DFT-r2SCAN run on orthorhombic Hf2TaC3 in Pnma, boron in an interstitial position finished: binding energy Eb of one inserted B atom = -2.96 eV, volume occupied by a single inserted B atom = 8.2 Å3, net spin moment change of the simulation cell after inserting one boron atom = 0.00 μB
DFT-r2SCAN run on orthorhombic Zr3NiAs2 in Pnma, boron in an interstitial position finished: binding energy Eb of one inserted B atom = -0.55 eV, volume occupied by a single inserted B atom = 8.8 Å3, net spin moment change of the simulation cell after inserting one boron atom = 0.00 μB